DFT results

1. IrAu2Zn3 [Amm2]: r²SCAN formation energy -0.22 eV per atom
2. RbTlBr2 [Amm2]: r²SCAN+rVV10 formation energy -1.46 eV per atom